Relaxed structures from a DFT study of the aqueous cleavage of the B-F bond of [BF3-F]⁻ by water (helped by HF); 3 further explicit waters

They can include metastable forms and fragments. Learned potentials proposed many of the starting structures.

The reactants' complex (1 B, 5 F, 9 H and 4 O atoms, charge -1, singlet), relaxed in B3LYP-D4 in a continuum of water:
19
pbc="F F F"
F 0.005 -0.863 1.999
B -1.392 -0.96 1.935
F -1.9 -1.543 3.102
F -1.951 0.333 1.772
F -1.756 -1.756 0.813
O 1.972 1.577 0.24
F -1.129 0.716 -2.427
O 2.173 -0.93 -0.794
O -0.345 -1.37 -1.557
O -0.702 2.091 -0.065
H 1.005 1.788 0.172
H 2.168 1.595 1.189
H -0.837 -1.553 -0.731
H 2.154 -0.014 -0.411
H 2.783 -0.88 -1.546
H -0.792 -0.201 -2.058
H 0.608 -1.237 -1.279
H -0.899 1.683 -0.933
H -1.164 1.523 0.58

The products' complex (1 B, 5 F, 9 H and 4 O atoms, charge -1, singlet), relaxed in B3LYP-D4 in a continuum of water:
19
pbc="F F F"
F -2.621 -1.745 1.833
B -1.581 -1.166 1.072
F -1.859 -1.358 -0.31
F -1.604 0.25 1.331
F -0.206 2.304 -1.974
O -0.295 -1.743 1.364
F 2.506 1.042 0.597
O -0.006 -0.445 -2.249
O 1.684 -0.994 -0.245
O 0.132 2.185 0.399
H 0.987 -1.306 0.405
H -0.071 -1.68 2.304
H -0.066 2.27 -0.947
H -0.093 0.531 -2.267
H -0.768 -0.748 -1.721
H 1.155 -0.776 -1.067
H 2.134 0.059 0.192
H 1.045 1.822 0.534
H -0.474 1.498 0.749
